| Compound | Symmetry | Theory | Result |
|---|---|---|---|
| Mg3Ir3Si8 | F-43m | DFT-r2SCAN | free-carrier plasma frequency 2.10 eV; root-mean-square Fermi velocity 2.62 ×10⁵ m/s; ρλ 32.0 ×10⁻¹⁶ Ω m² |
| tetragonal AgNiSc₂ | P4/mmm | DFT-r2SCAN | free-carrier plasma frequency 5.43 eV; root-mean-square Fermi velocity 5.27 ×10⁵ m/s; ρλ 9.19 ×10⁻¹⁶ Ω m²; minimum plasma energy ħω_p 5.39 eV; maximum plasma frequency 5.46 eV; best-axis ρλ 9.16 ×10⁻¹⁶ Ω m² |
| rhombohedral AuPd₂W | R3̄m | DFT-r2SCAN | free-carrier plasma frequency 6.51 eV; root-mean-square Fermi velocity 5.15 ×10⁵ m/s; ρλ 7.41 ×10⁻¹⁶ Ω m²; minimum plasma energy ħω_p 4.56 eV; maximum plasma frequency 7.29 eV; best-axis ρλ 6.04 ×10⁻¹⁶ Ω m² |
| rhombohedral Al₄PdIr₂La | R3̄m | DFT-r2SCAN | free-carrier plasma frequency 4.22 eV; root-mean-square Fermi velocity 5.55 ×10⁵ m/s; ρλ 17.8 ×10⁻¹⁶ Ω m²; minimum plasma energy ħω_p 2.65 eV; maximum plasma frequency 4.82 eV; best-axis ρλ 14.8 ×10⁻¹⁶ Ω m² |
| rhombohedral AgNi₃Si₆ | R3̄m | DFT-r2SCAN | free-carrier plasma frequency 5.10 eV; root-mean-square Fermi velocity 9.32 ×10⁵ m/s; ρλ 17.9 ×10⁻¹⁶ Ω m²; minimum plasma energy ħω_p 2.56 eV; maximum plasma frequency 5.97 eV; best-axis ρλ 13.1 ×10⁻¹⁶ Ω m² |
| tetragonal Ni₁₂Mn₃Zr | P4/mmm | DFT-r2SCAN | free-carrier plasma frequency 3.39 eV; root-mean-square Fermi velocity 3.50 ×10⁵ m/s; ρλ 18.2 ×10⁻¹⁶ Ω m²; minimum plasma energy ħω_p 2.55 eV; maximum plasma frequency 3.74 eV; best-axis ρλ 14.9 ×10⁻¹⁶ Ω m² |
| tetragonal SnCu₂BaGe | P4/nmm | DFT-r2SCAN | free-carrier plasma frequency 5.09 eV; root-mean-square Fermi velocity 6.79 ×10⁵ m/s; ρλ 13.4 ×10⁻¹⁶ Ω m²; minimum plasma energy ħω_p 4.01 eV; maximum plasma frequency 5.55 eV; best-axis ρλ 11.4 ×10⁻¹⁶ Ω m² |
| trigonal Bi₂Ti₃HfAs₂ | P3m1 | DFT-r2SCAN | free-carrier plasma frequency 2.05 eV; root-mean-square Fermi velocity 3.01 ×10⁵ m/s; ρλ 38.7 ×10⁻¹⁶ Ω m²; minimum plasma energy ħω_p 1.85 eV; maximum plasma frequency 2.14 eV; best-axis ρλ 34.7 ×10⁻¹⁶ Ω m² |
| orthorhombic Ni₂GeP | Pbcm | DFT-r2SCAN | free-carrier plasma frequency 5.45 eV; root-mean-square Fermi velocity 5.75 ×10⁵ m/s; ρλ 10.5 ×10⁻¹⁶ Ω m²; minimum plasma energy ħω_p 5.03 eV; maximum plasma frequency 5.90 eV; best-axis ρλ 9.52 ×10⁻¹⁶ Ω m² |
| tetragonal Ag₂RuY₃ | P4/mmm | DFT-r2SCAN | free-carrier plasma frequency 4.46 eV; root-mean-square Fermi velocity 5.22 ×10⁵ m/s; ρλ 13.7 ×10⁻¹⁶ Ω m²; minimum plasma energy ħω_p 4.22 eV; maximum plasma frequency 4.90 eV; best-axis ρλ 12.3 ×10⁻¹⁶ Ω m² |
| CaEuAu2Ge2 | Imm2 | DFT-r2SCAN | free-carrier plasma frequency 2.93 eV; root-mean-square Fermi velocity 4.50 ×10⁵ m/s; ρλ 29.6 ×10⁻¹⁶ Ω m²; minimum plasma energy ħω_p 2.69 eV; maximum plasma frequency 3.06 eV; best-axis ρλ 22.3 ×10⁻¹⁶ Ω m² |
| tetragonal Bi₄Y₅As | I4/mmm | r²SCAN+rVV10 | free-carrier plasma frequency 1.72 eV; root-mean-square Fermi velocity 5.46 ×10⁵ m/s; ρλ 94.6 ×10⁻¹⁶ Ω m²; minimum plasma energy ħω_p 1.69 eV; maximum plasma frequency 1.78 eV; best-axis ρλ 86.8 ×10⁻¹⁶ Ω m² |
| orthorhombic Ga₂InNi | Cmcm | DFT-r2SCAN | free-carrier plasma frequency 5.68 eV; root-mean-square Fermi velocity 8.63 ×10⁵ m/s; ρλ 13.8 ×10⁻¹⁶ Ω m²; minimum plasma energy ħω_p 5.34 eV; maximum plasma frequency 6.11 eV; best-axis ρλ 11.5 ×10⁻¹⁶ Ω m² |
| tetragonal Zn₄Ag₃MgSr₂ | P4̄m2 | DFT-r2SCAN | free-carrier plasma frequency 5.31 eV; root-mean-square Fermi velocity 6.53 ×10⁵ m/s; ρλ 12.6 ×10⁻¹⁶ Ω m²; minimum plasma energy ħω_p 4.25 eV; maximum plasma frequency 5.77 eV; best-axis ρλ 10.7 ×10⁻¹⁶ Ω m² |
| tetragonal GaMoRu₂ | P4/mmm | DFT-r2SCAN | free-carrier plasma frequency 5.76 eV; root-mean-square Fermi velocity 5.61 ×10⁵ m/s; ρλ 8.85 ×10⁻¹⁶ Ω m²; minimum plasma energy ħω_p 2.57 eV; maximum plasma frequency 6.81 eV; best-axis ρλ 6.29 ×10⁻¹⁶ Ω m² |
| monoclinic PdRh₆Ni | C2/m | DFT-r2SCAN | free-carrier plasma frequency 5.40 eV; root-mean-square Fermi velocity 3.61 ×10⁵ m/s; ρλ 6.70 ×10⁻¹⁶ Ω m²; minimum plasma energy ħω_p 5.02 eV; maximum plasma frequency 5.59 eV; best-axis ρλ 6.40 ×10⁻¹⁶ Ω m² |